SCAN+rVV10 run on tetragonal plutonia in I41/amd finished: total magnetic moment per atom = 1.3 μB/atom